Simulation summary

PdSiS₃ (No. 12) (uniaxial [010] strain of -0.75%) was studied in DFT-LDA, where its atomic volume equals 19.3 Å^3/atom. W₃S₈O (No. 65) was studied in r2SCAN meta-GGA, where its atomic volume equals 26.3 Å^3/atom. Within PET-OMat-S (machine-learned potential), the indium aluminum phosphide InAlP₂ (No. 122) is found to have an atomic volume of 23.4 Å^3/atom. Zr₆PtBi₂ intermetallic (No. 189) was studied in DFT (PBEsol), where its atomic volume equals 22.1 Å^3/atom.